Calculated properties

| Crystal | Case | Method | Remark | Result |
|---|---|---|---|---|
| HfO2:Sc,F (antipolar Pbca, Sc = 3.12% of cations, F = 1.56% of anions) | stress-free, one quasi-random Hf31ScO63F cell | HSE06 on r2SCAN+rVV10 geometries | not checked against measurements | calculated band gap (counting any defect levels) 6.04 eV |
| zinc blende AlN with Sc on 12.5% of the cation sites | stress-free, one quasi-random Al42Sc6N48 cell | GGA-PBEsol | the same calculation in HSE06 missed its lab check | calculated band gap (counting any defect levels) 3.13 eV |
| Sr-doped monoclinic Hf0.5Zr0.5O2 (P21/c) with Sr on 9.38% of cation sites and charge-compensating vacancies on 4.69% of O sites | stress-free, one quasi-random Zr15Hf14Sr3O61 cell | HSE | not checked against measurements | calculated band gap (counting any defect levels) 5.06 eV |
| ZrO2, tetragonal, S.G. P42/nmc, 6.25% of cation sites occupied by Si | clamped to the polar phase's (111) plane at +1% biaxial strain, in its own lowest orientation, one quasi-random Zr30Si2O64 cell | r²SCAN | not checked against measurements; the tetragonal cell is distorted, and is tetragonal only on average | calculated band gap (counting any defect levels) 4.56 eV |
| Pca2_1 ZrO2:(Al,Ce) with 6.25% Al and 3.12% Ce on the cation sublattice and 1.56% charge-compensating V_O on the O sublattice | stress-free, one quasi-random Zr29Al2CeO63 cell | r²SCAN | not checked against measurements | calculated band gap (counting any defect levels) 1.97 eV |
| ZrSe2/In2S3 heterobilayer with polar α-In2Se3-type In2S3 | 1×1 on 1×1 cells, the polar layer strained to fit, the polar layer's dipole towards ZrSe2, which lies on its fourfold side | rev-vdW-DF2 | not checked against measurements | calculated band gap 0.19 eV |
| wurtzite GaN with Ca on 8.33% of the cation sites and Zr on 8.33% of the cation sites | stress-free, one quasi-random Ga40Ca4Zr4N48 cell | HSE06 on r2SCAN+rVV10 geometries | this method missed its lab check | calculated band gap (counting any defect levels) 2.95 eV |
| non-polar orthorhombic (Pbcn) HfO2 with uncompensated vacancies on 6.25% of the O sites | stress-free, Hf32O60 cell | HSE06 on r2SCAN+rVV10 geometries | not checked against measurements | calculated band gap (counting any defect levels) 1.13 eV |